crystal & case & method & remark & Br 3d5/2 BE shift (reference: Br attached to Hf in HfBr$_4$ vapor) [eV] \\
\hline
hydroxylated m-HfO$_2$($\bar{1}$11) with terminal and bridging OH coverages of 2.3 and 2.3 nm⁻² & Br atom (in Br3Hf; bonded to Hf) of the adsorbed product of the step O-H* + HfBr4 → O-HfBr3* + HBr, coverage 0.76 per nm² & HSE06 ΔSCF on r2SCAN+rVV10 geometries & not checked against measurements; the product may have lower forms & -2.19 \\